Compound  Space group  Case  Theory  Result
monoclinic VPtSe3Te  Cm  +1% biaxial strain in the (100) plane  PBEsol+DMFT  maximum dynamically screened moment of a d shell in the paramagnetic state 1.253 Bohr magnetons; highest instantaneous on-site magnetic moment of the d electrons 2.054 Bohr magnetons
rhombohedral Mg3Hg4STe6  R3m  -  DFT (PBEsol)  volume 33 Å³ per atom